Q: What does TM give for TiMn2Pt in P4/mmm?
A: The density of states within about 0.4 eV of the Fermi level is 1.022 states/eV per atom, the spin polarisation near the Fermi level is 9.93 % and the largest spin moment on one atom is 3.279 μB.

Task: estimate the r²SCAN result for the (11-20) surface of Ti2Ni3Si4 in P-3m1 (5.7 Å film).
Answer: calculated band gap 0.00 eV

Q: What does GGA-PBEsol give for the Ag_Pd defect (site 1 of 3) in La2Pd4As3P in P-4m2 (1 out of 16)?
A: The substitution energy is 0.96 eV.

Task: estimate the GGA-PBEsol result for KFeS3 in R-3m.
Answer: bulk modulus 34 GPa

Task: estimate the r2SCAN-L result for B2 W0.5Mo0.5.
Answer: density of states within about 0.4 eV of the Fermi level 0.524 states/eV per atom

Task: estimate the HSE result for Pb3SeTe2 in Pmmn.
Answer: lattice constant a 4.509 Å, lattice constant b 6.435 Å, lattice constant c 13.56 Å, density 8.068 g/cm³, mean distance to the nearest neighbour 3.154 Å and shortest distance between two atoms 3.087 Å

Q: What does optB88-vdW give for the neutral v_As defect in BaCa2As2O8 in R-3 (26 atoms per supercell, pure elements as reference) (remark: doubtful: it includes the strain energy of another functional's geometry)?
A: The defect formation energy is 7.77 eV.

Q: What does BLYP give for the (001) surface of Cu4MnSe4 in I-42m (16.7 Å film)?
A: The density of states within about 0.2 eV of the Fermi level is 0.438 states/eV per atom, the spin polarisation near the Fermi level is 85.70 % and the largest spin moment on one atom is 3.522 μB.

Task: estimate the HSE result for N substituting for B in Mg2Rh5B4 in Fmmm (8.33% N).
Answer: density of states within about 0.4 eV of the Fermi level 0.128 states/eV per atom

Q: What does SG4 give for Zr2Al2Si2C5 in R-3m?
A: The density of states within about 0.4 eV of the Fermi level is 0.136 states/eV per atom.

Task: estimate the r2SCAN+SOC result for the neutral v_S defect (site 1 of 4) in Pb4SnS4Se in Cm (30 atoms per supercell, pure elements as reference) (remark: doubtful: it includes the strain energy of another functional's geometry).
Answer: defect formation energy 2.15 eV

Q: What does HSE give for ordered NbAs0.25P0.75 in Pmm2?
A: The calculated gap between filled and empty levels is 0.000 eV.

Q: What does PET-OMat-S (machine-learned potential) give for a neutral Al-on-Ge antisite in Co2AlGe in Fm-3m (32-atom cell, from the pure elements)?
A: The defect formation energy is -1.15 eV.

Q: What does rev-vdW-DF2 give for the Pt_Ru defect in RuAl5 in I4/mcm (1 out of 8) (remark: doubtful: it includes the strain energy of another functional's geometry)?
A: The substitution energy is -1.08 eV.

Task: estimate the GGA-PBEsol result for TiNb3 (110) in Fm-3m (4.6 Å thick film).
Answer: density of states within about 0.2 eV of the Fermi level 1.529 states/eV per atom

Q: What does HSE give for Pd substituting for Ni in NiSnSb in Pmn21 (1 in 8)?
A: The density of states within about 0.4 eV of the Fermi level is 0.251 states/eV per atom.